Simulation summary

compound; space group; system; theory; remark; result
Nb2Ru3Sn2; R3m; -; MACE-MPA-0 (machine-learned potential); without LO-TO splitting; top optical phonon 236 cm-1
Al2PAs; P3m1; uniaxially strained by +1.5% along [0001]; r2SCAN; -; "lattice constant a 3.922 Å; lattice constant c 6.563 Å; density 3.037 g/cm³; mean distance to the nearest neighbour 2.407 Å; shortest distance from P to its first shell of neighbours 2.397 Å; longest distance from P to its first shell of neighbours 2.399 Å"
Sr2ScO3Cl; P4/nmm; +3% [110] uniaxial strain, lateral dimensions fixed; MS1; -; calculated band gap 4.55 eV
SnGeSiN4; Imma; -; PET-OMat-S (machine-learned potential); -; elastic Debye temperature 763.5 K